DFT results

Formula  Symmetry  System  Functional  Remark  Defect formation energy [eV]
alpha-CaF2  -  v_Ca×, 24-atom simulation cell, Ca-rich chemical potentials  PBE  -  13.57
Cs4PBr  R-3m  v_Br×, pure-element reservoirs, 24-atom supercell  LDA  doubtful: it includes the strain energy of another functional's geometry  3.91
NbHf3C4  R-3m  Nb_Hf× (site 1 of 2), pure-element reservoirs, 32-atom supercell  PET-MAD-S 1.6 (machine-learned potential)  -  0.78
stishovite (SiO2)  -  v_Si×, 24-atom simulation cell, Si-rich chemical potentials  SevenNet-l3i5 (machine-learned potential)  -  14.22
Ga2AlLi3S3Se3  Cm  v_Li× (site 2 of 2), pure-element reservoirs, 36-atom supercell  LDA  doubtful: it includes the strain energy of another functional's geometry  2.76
BaAlGe  P-6m2  neutral H interstitial, 24-atom cell, from the pure elements  PBEsol  doubtful: it includes the strain energy of another functional's geometry  -0.73
TaAgS3  Cmcm  Ag_Ta×, pure-element reservoirs, 30-atom supercell  PET-OMat-S (machine-learned potential)  -  4.49
Pt2SnSe6  R-3  Sn_Se×, pure-element reservoirs, 36-atom supercell  PBE+D3(BJ)  -  0.50
GaMg6Sb  Pmm2  v_Mg× (site 4 of 4), pure-element reservoirs, 32-atom supercell  r2SCAN  doubtful  0.23
Ge5Si  P3m1  neutral Si vacancy, 24-atom cell, Ge-rich  vdW-DF  doubtful: it includes the strain energy of another functional's geometry  1.38
NbZr3N4  Cmmm  v_N× (next to 1 Nb and 5 Zr), pure-element reservoirs, 32-atom supercell  r2SCAN+rVV10  doubtful: it includes the strain energy of another functional's geometry  3.39
Hf8C5  R-3m  v_C× (site 3 of 3), 26-atom simulation cell, C-rich chemical potentials  PET-OMat-S (machine-learned potential)  -  2.19
HfZrGe2O8  I-4  neutral Zr-on-Ge antisite (site 2 of 2), 24-atom cell, from the pure elements  PBEsol  -  -4.53
GaAlY6C2  Fm-3m  v_Y×, pure-element reservoirs, 30-atom supercell  PET-OMat-S+D3(BJ) (machine-learned potential)  -  3.97
MnAu  Pm-3m  Mn_Au×, 32-atom simulation cell, Mn-rich chemical potentials  PBEsol  -  1.28
AlIn3As4  R3m  v_In× (site 2 of 3), pure-element reservoirs, 32-atom supercell  PBE  -  3.10
Pb2SSe  P4/nmm  neutral Se-on-Pb antisite (next to 1 S and 5 Se), 32-atom cell, from the pure elements  PET-OMAD-S (machine-learned potential)  doubtful: it includes the strain energy of another functional's geometry  2.08
Mo2TiWTe8  Cm  W_i×, pure-element reservoirs, 24-atom supercell  optB88-vdW  doubtful: it includes the strain energy of another functional's geometry  1.85
InBiO3  R32  In_Bi×, pure-element reservoirs, 30-atom supercell  PBEsol  -  -1.13
Ga2AsSb  R3m  v_Sb× (site 1 of 2), pure-element reservoirs, 32-atom supercell  PET-OMat-S (machine-learned potential)  -  2.26
GaAl2P2As  P3m1  v_Ga×, pure-element reservoirs, 24-atom supercell  PBE+D3(BJ)  doubtful: it includes the strain energy of another functional's geometry  3.60
SnGe5Si2  P3m1  v_Sn×, pure-element reservoirs, 32-atom supercell  PBEsol  doubtful: it includes the strain energy of another functional's geometry  2.15
SnTaS4  P-3m1  Sn_S× (next to 3 Ta), pure-element reservoirs, 24-atom supercell  SevenNet-l3i5 (machine-learned potential)  doubtful: it includes the strain energy of another functional's geometry  2.64
Al4PAsSb2  R3m  v_As×, pure-element reservoirs, 32-atom supercell  MACE-MPA-0 (machine-learned potential)  -  3.04
TiBaO3  Pm  v_Ba×, referenced to the elemental phases, 30 atoms per supercell, biaxial ε∥ = -1% in (001)  MACE-MPA-0 (machine-learned potential)  -  7.93
ZrSnS4  Imma  neutral H interstitial, 24-atom cell, from the pure elements  r2SCAN  -  0.14
Cd2AsI  R3m  As_I×, pure-element reservoirs, 28-atom supercell  PET-OMat-S+D3(BJ) (machine-learned potential)  -  1.77
Ta3CN2  R32  v_C×, pure-element reservoirs, 24-atom supercell  PET-OMat-S (machine-learned potential)  -  2.54
Heusler SnFeRu2  -  v_Ru×, pure-element reservoirs, 32-atom supercell  PBEsol  -  0.50
GeSi5C5Sn  P3m1  v_C× (site 3 of 5), pure-element reservoirs, 36-atom supercell  PBEsol  -  2.56
Si2GeO6  C2  v_O× (site 3 of 3), pure-element reservoirs, 54-atom supercell  PBEsol  doubtful: it includes the strain energy of another functional's geometry  5.31
4H-Ge  -  v_Ge× (site 2 of 2), pure-element reservoirs, 32-atom supercell  r2SCAN  doubtful: it includes the strain energy of another functional's geometry  2.78